Within DFT-HSE06, Y2Ni2O7 (space group Fd-3m) is found to have a computed minimum direct band gap of 1.82 eV and a computed fundamental gap including spin–orbit effects of 1.82 eV.
rubidium tetraiodozincate (space group P21/m, No. 11) was studied in DFT-HSE06, where its computed minimum direct band gap equals 4.16 eV, its computed fundamental gap including spin–orbit effects equals 3.91 eV and its computed spin-orbit-corrected direct band-gap energy equals 3.91 eV.
layered LiRhO2 was studied in DFT-r2SCAN, where its stiffness matrix element C11 equals 274 GPa, its stiffness matrix element C12 equals 122 GPa, its stiffness matrix element C13 equals 75.2 GPa, its stiffness matrix element C33 equals 172 GPa, its stiffness matrix element C44 equals 40.5 GPa and its stiffness matrix element C14 equals -11.6 GPa.
Within r2SCAN+rVV10, potassium silver neptunium bromide (KAgNpBr6) (space group P-31c, No. 163) is found to have an average volume per atom of 34.6 Å³/atom.
Within r2SCAN+rVV10, cesium gold sulfide (Cs3AuS2) (space group R-3c, No. 167) is found to have an E_hull of 0.0 meV atom⁻¹, an E_coh of 3.18 eV atom⁻¹, a calculated density of 4.65 g/cm3 and a formation energy per atom including spin-orbit coupling of -1.128 eV atom⁻¹.
C20H22Cl2CuN2O2 (space group P-1, No. 2) was studied in r2SCAN+rVV10, where its 2p orbital population per N atom (occupied states) equals 3.5, its N 2p-band center vs. VBM (occupied states) equals -5.01 eV, its 1s orbital population per H atom (occupied states) equals 0.7, its H 1s-band center vs. VBM (occupied states) equals -5.78 eV, its 3d orbital population per Cu atom (occupied states) equals 9.3 and its Cu 3d-band center vs. VBM (occupied states) equals -2.53 eV.
strontium magnesium zinc silicide (Sr2MgZn4Si3) (space group P-4m2, No. 115) was studied in DFT-r2SCAN, where its shear modulus equals 48.5 GPa, its Young modulus equals 116 GPa, its lateral contraction ratio ν equals 0.20, its calculated density equals 4.59 g/cm3, its bulk modulus under hydrostatic loading equals 64.7 GPa and its universal anisotropy index A^U equals 0.03.
Within r2SCAN+rVV10, Ca2SiSe4 (space group Pnma) is found to have a K_0 of 40 GPa.
CuSbF5 (space group C2/c) was studied in r2SCAN+rVV10, where its absolute local spin moment on Cu including SOC equals 0.74 μ_B.
In2PaI4Cl2 (space group C2/m) was studied in r2SCAN+rVV10, where its magnetic moment at the Pa site equals 0.93 μ_B.
Within DFT-r2SCAN, titanium gold boride (TiAuB) (space group Cmcm, No. 63) is found to have a reflectivity at 450 nm of 47 %, a reflectivity at 550 nm of 50 %, a reflectivity at 633 nm of 51 % and a reflectivity at 650 nm of 51 %.
Within DFT-r2SCAN, ZrNiAl2 (space group Pnma) is found to have a bulk resistivity times mean free path along the axis where the product is largest of 36.4 ×10⁻¹⁶ Ω m².
Within DFT-r2SCAN, titanium niobium tin nitride (Ti3NbSn2N2) (space group P3m1, No. 156) is found to have a free-carrier plasma frequency of 4.98 eV, a Fermi-surface rms average of v_F of 4.97 ×10⁵ m/s, an electrical resistivity times electron MFP of 11.2 ×10⁻¹⁶ Ω m², a ħω_p,min of 3.14 eV, a highest plasma frequency ω_p in any direction of 5.68 eV and a ρλ product along the best axis of 8.57 ×10⁻¹⁶ Ω m².
Within DFT-r2SCAN, Mg3Pt2 intermetallic (space group C2/m, No. 12) is found to have a bulk resistivity times mean free path along the axis where the product is largest of 14.9 ×10⁻¹⁶ Ω m².
Within DFT-r2SCAN, lanthanum gallium silicide (La2Ga3Si) (space group P-6m2, No. 187) is found to have a reflectivity at 450 nm of 48 %, a reflectivity at 550 nm of 49 %, a reflectivity at 633 nm of 51 % and a reflectivity at 650 nm of 51 %.
The Mössbauer signal from 119Sn nuclei in La2Au4Ga3Sn intermetallic (space group P-4m2, No. 115) was studied in DFT-r2SCAN, where its tin isomer shift referenced to SnO2 or CaSnO3 equals 1.84 mm/s, its Sn quadrupole splitting equals 0.89 mm/s, its electric field gradient V_zz at Sn equals -10.8 ×10²¹ V/m² and its Sn quadrupolar asymmetry parameter η_Q equals 0.00.
Within DFT-r2SCAN, potassium silver gallium fluoride (KAg2GaF6) (space group P21/c, No. 14) is found to have a mean net atomic charge of K from Bader analysis of 0.89 e, a mean net atomic charge of Ag from Bader analysis of 0.79 e, a mean net atomic charge of Ga from Bader analysis of 2.19 e and a mean net atomic charge of F from Bader analysis of -0.78 e.
K2TiOSe2 (space group C2/m) was studied in r2SCAN+rVV10, where its b-axis hole effective mass equals 1.0 m₀, its effective mass of holes at 10° to the bc-plane normal equals 3.9 m₀ and its m_h* (10° from c) equals 7.8 m₀.
Within DFT-r2SCAN, Nb3Mo2Rh intermetallic (space group Cmmm, No. 65) is found to have a shortest Nb–Mo bond length of 2.74 Å and a shortest Nb–Rh bond length of 2.79 Å.
Within r2SCAN+rVV10, calcium plutonium telluride (CaPu2Te4) (space group I-42d, No. 122) is found to have an average Bader volume per Ca atom of 14.6 Å3, an average Bader volume per Pu atom of 22.6 Å3 and an average Bader volume per Te atom of 37.8 Å3.
CaLaMgGa intermetallic (space group F-43m, No. 216) was studied in DFT-r2SCAN, where its unscreened free-carrier plasma energy ħω_p equals 3.06 eV, its lowest volume plasmon energy E_p equals 10.76 eV, its Q_LSP (−ε′/ε″) at 633 nm equals 0.01, its solar absorptivity of the opaque material equals 40 %, its daylight transmittance of a 10 nm film equals 17 % and its absorptive part ε_2 of the interband dielectric function averaged from 800 to 2500 nm equals 28.
Within DFT-r2SCAN, BiCmO3 (space group C2/m, No. 12) is found to have a mean net atomic charge of Bi from Bader analysis of 1.86 e, an average Bader charge of Cm of 2.09 e and a mean net atomic charge of O from Bader analysis of -1.32 e.
lanthanum aluminum hydride (LaAl3H12) (space group R-3m, No. 166) was studied in r2SCAN shifted to the HSE06 gap, where its refractive index in the long-wavelength limit equals 1.82, its ion-clamped dielectric constant equals 3.31, its RI at 589 nm equals 1.87, its long-wavelength birefringence equals 0.019, its double refraction for 589 nm light equals 0.021 and its V-number equals 26.
Within r2SCAN+rVV10, C11H11ClN2O (space group P21, No. 4) is found to have an electric field gradient V_zz at O of -13.8 ×10²¹ V/m², an O quadrupolar asymmetry parameter η_Q of 0.58, a magnitude of the O quadrupole coupling constant of 8.57 MHz, an O NQR frequency ν_NQR (highest line) of 2.43 MHz, an electric field gradient V_zz at Cl of 34.5 ×10²¹ V/m² and a Cl quadrupolar asymmetry parameter η_Q of 0.11.